Simulation summary

We ran DFT (PBEsol) on the point defect Pd_Si in 4H-silicon carbide (4H polytype, hexagonal (h) Si site, charge +2) (remark: from a small supercell, whose images affect the defect strongly) and found that its on-site force constant of Pd along the softest direction is 15.9 eV/Å², its Pd self-force constant in the principal direction of intermediate stiffness is 16.1 eV/Å² and its Pd self-force constant along the stiffest principal axis is 16.1 eV/Å². We ran r2SCAN meta-GGA on an O atom (bonded to 4 In; 2.75 Å from the defect) at an O vacancy holding one H (charge -1; as H on metal; the missing O was bonded to 4 In; nearest metals In at 1.7 Å, In at 2.4 Å, In at 2.5 Å, In at 2.5 Å and Zn at 2.8 Å) in amorphous In-Zn oxide (In:Zn = 2:1) (remark: not checked against measurements; a learned potential made the glass; it may ionize in a larger cell; metals trap two of the electrons, and in HSE06 such forms are almost never as stable as charge +1; includes a lasting rearrangement of the glass; without the cell's charged background, about 0.2 eV higher per unit of positive charge; with the core hole its sign may differ) and found that its initial-state contribution to the O 1s binding energy shift from the average over O atoms in the defect-free film is 0.36 eV and its O 1s BE shift (initial state only, same atom, defective minus pristine) is 0.25 eV. We ran B2GP-PLYP-D3(BJ)//ωB97X-D3(BJ) on the reaction BCl2(NC4H8)(g) + e⁻ → BCl(NC4H8)⁺(g) + Cl(g) + 2e⁻ (ligand: pyrrolidino) (remark: not checked against measurements) and found that its thermodynamic threshold energy at 0 K is 11.29 eV. When the gas-phase protolysis Cu(P(CH3)3)Cp + N2H4 → Cu(P(CH3)3)(NH2NH) + CpH is calculated with PBE0-D3(BJ)//ωB97X-D3(BJ) (remark: the same calculation in ωB97M-V missed its lab check on transition metals' reaction enthalpies), the ΔH_r(T = 298 K) is 114.2 kJ/mol. We ran HSE06 hybrid DFT on a regular Si-Si bond with an added O atom near the SiO2/Si0.75Ge0.25(001) interface, Si0.75Ge0.25 strained to Si (1.6 Å into the Si0.75Ge0.25 from interface 1) (remark: one site in one model) and found that its net spin magnetic moment in charge state 0 is 0.00 Bohr magnetons, its closest-neighbor bond length of the O atom, to Si, charge state 0 is 1.640 Å and its partial charge of the oxygen atom from intrinsic atomic orbitals, charge state 0 is -0.91 e. We ran r2SCAN meta-GGA on Nb on Ti's site in amorphous Ti35Al15N50 (mean over sites) (remark: a learned potential made the glass) and found that its q_Bader(Nb) is 1.66 e, its Bader atomic volume of Nb is 13.9 Å^3, its μ(Nb) is 0 Bohr magnetons and its first-neighbour distance of the Nb atom is 2.00 Å. When Pd at the coincidence interface of Ru(0001) with β-Si3N4(0001) (one solute atom per 1.58 nm², matched at 25:3 surface cells, rotated by 30°, Si3N4 strained by 2.6% and 2.6%) is calculated with RPBE (remark: the same calculation in r2SCAN missed its lab check; an idealized interface, with no sites tried inside the Si3N4; the fracture surfaces are metastable), the Rice-Wang change in work of separation per solute atom, solute on the Ru fracture surface (negative if embrittling) is -0.07 eV. We ran PBEsol on HSE06 geometries on the Ca_Y–N_O center in cubic yttria (charge -1, spin 1/2, on the Y site with 6 O at a mean 2.28 Å, about C1 symmetry, nucleus: O with 3 Y at 2.21 to 2.27 Å and 1 Ca at 2.38 Å, 3.05 Å from the atom with the most spin) and found that its ¹⁷O isotropic hyperfine coupling constant is -3.14 MHz, its anisotropic part b of the ¹⁷O hyperfine interaction (A∥ = a_iso + 2b) is -4.00 MHz, its oxygen-17 quadrupole coupling constant (QCC) is -1.24 MHz and its site spin magnetisation (Voronoi-cell integration) is 0.025 electrons. When hafnium at the Σ13 (510)[001] symmetric tilt boundary of body-centered cubic Mo (substituting on the most open Mo site, one solute atom per 0.76 nm²) is calculated with r2SCAN meta-GGA (remark: this method missed its lab check), the energy change on moving the solute from a substitutional site in bulk Mo to the segregation site is -1.05 eV. When the protolytic elimination of H2 from GeH2F2 + HF to form GeHF3 in the gas phase is calculated with ωB97X-D3(BJ), the length of the newly formed Ge–F bond in the first product is 1.71 Å, the first-product Mayer bond order for the newly created Ge–F bond is 1.02, the charge on Ge in the first product from Hirshfeld population analysis is 0.66 e, the newly formed H–H bond length in the second product is 0.76 Å and the Mayer bond order between the two newly bonded H atoms of the second product is 1.00. When the Mo adatom on pseudomorphic 2 ML W/Ru(0001) is calculated with transition-state theory on RPBE (remark: not checked against measurements; probably depends on the cell's size; the added element's arrangement is assumed; the prefactor is assumed, and may be tenfold off), the k_hop per path along the easiest direction (T = 25 °C) is 4.3e+09 s⁻¹, the k_hop per path along the easiest direction (T = 100 °C) is 2.3e+10 s⁻¹, the k_hop per path along the easiest direction (T = 250 °C) is 1.7e+11 s⁻¹ and the k_hop per path along the easiest direction (T = 400 °C) is 5.6e+11 s⁻¹. We ran r2SCAN+rVV10 on the reaction O-Nb(OEt)4* + H2O → O-Nb(OH)(OEt)3* + EtOH (co-reactant's ligand exchange; following O-H* + Nb(OEt)5 → O-Nb(OEt)4* + EtOH; the grafted Nb is bonded to one O and one OH of the surface) on α-cristobalite SiO2(101) with a single-silanol density of 4.9 nm⁻² (1.63 nm² cell) and found that its length of the newly formed Nb–O bond in the product is 2.05 Å and its length of the newly formed H–O bond in the product is 0.99 Å. When a normal Si–Si bond plus 2 extra F atoms near the interface of SiO2 with Si0.5Ge0.5(001) pseudomorphically strained to Si (1.6 Å into the Si0.5Ge0.5 from interface 1) is calculated with HSE06 hybrid DFT (remark: one site in one model; this method missed its lab check), the one third of the trace of the 73Ge hyperfine tensor A, atom with the most spin, charge state +1 is -112.8 MHz. We ran r2SCAN meta-GGA on a Zn atom (bonded to 4 O; 3.94 Å from the defect) at an O vacancy (charge +2; the missing O was bonded to 1 In and 3 Zn; nearest metals Zn at 2.2 Å, In at 2.3 Å, Zn at 2.3 Å, Zn at 2.9 Å and Zn at 3.7 Å) in amorphous In-Ga-Zn oxide (In:Ga:Zn = 5:1:6) (remark: such values missed their lab check; a learned potential made the glass; includes a lasting rearrangement of the glass) and found that its ⁶⁷Zn quadrupolar coupling constant C_Q is -19.5 MHz and its electric field gradient asymmetry parameter is 0.27. When a surface Ta atom (bonded to H and 10 Ta; level with the adsorbate-free surface's top heavy atom; one of 2 alike) beside reacted AlMe2(OiPr) (split into C5H12AlO (on Ta) and H (on Ta)) on pristine Ta(110) (coverage 0.81 per nm²) is calculated with RPBE ΔSCF on r2SCAN+rVV10 geometries (remark: its lab check passed, but had no case like this; other products may be lower), the binding energy of the Ta 4f7/2 photoemission line (zero at the Fermi level, calibrated using one measured line) is 21.86 eV and the Ta 4f7/2 BE shift from the substrate signal is 0.29 eV. When an added Ta atom in a-Cu50Zr50 (relaxed from the largest voids, mean over sites) is calculated with RPBE on r2SCAN geometries (remark: not checked against measurements; a learned potential made the glass), the E_sol (ref. bulk Ta) is 1.12 eV and the insertion energy at the transition state of the easiest hop, with respect to bulk Ta is 1.96 eV.